DFT results

- (Bi, Sc) co-substituted perovskite SrTiO$_3$ (2 Bi on Sr sites and 2 Sc on Ti sites per 8 formula units), Cc (No. 9), one stress-free SQS cell, pseudocubic setting with a ≤ b ≤ c: PBEsol on r²SCAN+rVV10 geometries (remark: not checked against measurements) average Born effective charge of O along the a axis -2.96 e, mean Born effective charge Z*$_{bb}$ of O -2.90 e, average c-axis Born charge of oxygen -2.90 e
- rs-SrO (16-f.u. supercell, 4 Sr replaced with Ba), single stress-free SQS cell, P1, axes a$_{pc}$ ≤ b$_{pc}$ ≤ c$_{pc}$: PBEsol on r²SCAN+rVV10 geometries (remark: not checked against measurements) average Born effective charge of O along the a axis -2.53 e, mean Born effective charge Z*$_{bb}$ of O -2.53 e, average c-axis Born charge of oxygen -2.54 e